DFT results

Formula & Space group & Case & Theory & Remark & Result & experiment \\
\hline
AuAg$_{3}$Cu$_{8}$Sn$_{4}$ & Cm & Pt on the Ag site (next to 1 Ag, 7 Cu and 4 Sn), 1 out of 6 & r²SCAN & - & density of states within about 0.4 eV of the Fermi energy 0.282 states/eV per atom & - \\
NbW3SSe7 & P3m1 & neutral Se vacancy (site 6 of 7), 36-atom cell & rev-vdW-DF2 & - & average outward relaxation of the first-neighbor shell around the defect -0.065 Å; maximum displacement of a host atom from its unrelaxed position 0.077 Å & - \\
TiSeTe & R3m & nanosheet, N = 2 layers & PBE+D3(BJ) & - & calculated energy band gap 0.00 eV & - \\
HfZrTaSe$_{6}$ & - & Bi on the Se site (next to 2 Ta and 1 Zr) in a sheet, 1 out of 18 & PW91 & doubtful: it includes the strain energy of another functional's geometry & substitutional energy 2.21 eV & - \\
AuIn$_{4}$ & Ccce & (1 1 0) surface, slab thickness = 8.5 Å & r²SCAN & doubtful & density of states within about 0.2 eV of the Fermi energy 0.350 states/eV per atom & - \\
Sr$_{4}$AlGa$_{3}$Ge$_{4}$ & P$\bar{6}$m2 & - & SevenNet-l3i5 (machine-learned potential) & doubtful: the cell and its end members may not have kept one structure & formation energy referenced to the P$\bar{6}$m2 phases of SrAlGe and SrGaGe -0.725 meV/atom & - \\
GeBiSbTe4 & - & ultrathin sheet & HSE & - & calculated energy band gap 1.24 eV & - \\
Pb$_{6}$SeS$_{5}$ & C2/m & (0 1 0) surface, slab thickness = 6.4 Å & GGA-PBE & - & workfunction 4.27 eV & - \\
tetrataenite (NiFe) & - & (1 0 1) surface, slab thickness = 6.1 Å & GGA-PBEsol & - & average distance from each atom to its closest neighbor 2.445 Å; film thickness measured between the outermost atomic centers 3.991 Å; closest atom–atom distance 2.441 Å & - \\
Fe8Co4NiPd3 & Pmm2 & - & EAM (force field) & - & G$_{VRH}$ 43.73 GPa; polycrystalline Young's modulus (Hill) 119.6 GPa; highest zone-center phonon frequency of the computed cell 270.2 cm⁻¹; Poisson's ratio from the Hill-averaged bulk and shear moduli 0.367; polycrystalline longitudinal elastic wave velocity v$_{l}$ 4.817 km/s; transverse acoustic velocity v$_{T}$ in polycrystalline form 2.204 km/s & - \\
InGaP2 & P3m1 & (11-20) surface, 8.0 Å film & PET-OMat-S (machine-learned potential) & - & surface energy per unit area 0.52 J/m² & - \\
CdHgS2 & P3m1 & (11-20) surface, 4.2 Å film & LDA & doubtful: it includes the strain energy of another functional's geometry & surface energy per unit area 0.39 J/m² & - \\
MgCdZn$_{2}$S$_{4}$ & P3m1 & - & GGA-PBEsol & - & effective mass of electrons 0.17 m_0 & - \\
2H-WTe$_{2}$ & - & nanosheet, layer number N = 1 & GLLB-SC & - & harmonic average of the effective mass of holes over crystal directions 0.385 m_0 & - \\
Zr$_{3}$SnC$_{4}$ & P$\bar{4}$3m & - & PET-OMAD-S (machine-learned potential) & - & cell volume per atom 16.1 Å³/atom & - \\
Ni$_{2}$Al$_{5}$ & R$\bar{3}$m & Si on the Al site (site 2 of 3), 1 out of 20 & TPSS & - & density of states within about 0.4 eV of the Fermi energy 0.389 states/eV per atom & - \\
Y$_{2}$Pd$_{2}$Pb & P4/mbm & - & PET-OMat-S (machine-learned potential) & - & E$_{form}$ -0.85 eV atom⁻¹ & - \\
Cd$_{3}$HgCl$_{5}$Br$_{3}$ & Cm & nanosheet, layer number N = 1 & HSE06@PBE & - & ionisation energy 8.19 eV & - \\
HfZr & - & slab model of the (11$\bar{2}$0) surface, thickness ~10 Å, Ga replacing the outermost Hf atoms & GGA-PBE & - & density of states within about 0.2 eV of the Fermi energy 1.274 states/eV per atom & - \\
orthorhombic NiGe & Pnma & (100) surface, 5.4 Å film & GGA-PBE & - & surface energy per unit area 1.51 J/m² & - \\
Fe$_{4}$Pt$_{5}$Ni$_{7}$ & Cmm2 & - & PET-OMat-S (machine-learned potential) & - & cell volume per atom 12.7 Å³/atom & - \\
InGaS$_{2}$ & R3m & nanosheet, layer number N = 1 & vdW-DF & - & calculated min. direct gap 2.275 eV & - \\
Li$_{2}$ZrTeO$_{6}$ & R3 & neutral Te-on-Li antisite defect (site 2 of 2), supercell of 40 atoms & GGA-PBE & - & average outward relaxation of the first-neighbor shell around the defect 0.158 Å; maximum displacement of a host atom from its unrelaxed position 0.304 Å & - \\
Zn$_{2}$SiO$_{4}$ & I$\bar{4}$2d & Ga on the Zn site, 1 out of 8 & GGA-PBE & - & substitutional energy 1.01 eV & - \\
K8Sb5P & Cm & - & PET-MAD-S 1.6 (machine-learned potential) & - & E$_{form}$ -0.56 eV atom⁻¹ & - \\
Pt$_{2}$SSe$_{2}$Te & P3m1 & As on the S site, 1 out of 4 & LDA+SOC & - & density of states within about 0.4 eV of the Fermi energy 0.288 states/eV per atom & - \\
Hf$_{4}$CN$_{2}$ & I$\bar{4}$m2 & - & PET-OMAD-S (machine-learned potential) & - & E$_{form}$ -1.45 eV atom⁻¹ & - \\
BSbO$_{4}$ & I$\bar{4}$ & neutral Li interstitial, supercell of 24 atoms & GGA-PBEsol & - & net spin magnetic moment per cell 0.950 Bohr magnetons; maximum atom-resolved spin moment 0.194 Bohr magnetons & - \\
MgGeO$_{3}$ & C2/m & - & MACE-MPA-0+D3(BJ) (machine-learned potential) & - & G$_{VRH}$ 44.92 GPa; polycrystalline Young's modulus (Hill) 121.9 GPa; highest zone-center phonon frequency of the computed cell 790.3 cm⁻¹; Poisson's ratio from the Hill-averaged bulk and shear moduli 0.357; polycrystalline longitudinal elastic wave velocity v$_{l}$ 6.546 km/s; transverse acoustic velocity v$_{T}$ in polycrystalline form 3.086 km/s & MgGeO3 (ilmenite structure, R-3): longitudinal speed of sound 7.97 km/s (polycrystal), transverse speed of sound 4.21 km/s (polycrystal) \\
InN & - & - & GGA-PBE & - & unit cell dimension a 3.580 Å; lattice parameter c 5.789 Å & a = 3.533, c = 5.692 Å \\
W$_{2}$Mo$_{2}$SeS$_{3}$Te$_{4}$ & - & nanosheet & GGA-PBEsol & - & harmonic average of the effective mass of holes over crystal directions 7.270 m_0 & - \\
In$_{3}$GaSe$_{3}$S & Cm & nanosheet, N = 2 layers & r2SCAN+D3(BJ) & - & average distance from each atom to its closest neighbor 2.536 Å; distance between the outermost atomic planes 13.69 Å; mean spacing of neighbouring layers 8.349 Å & - \\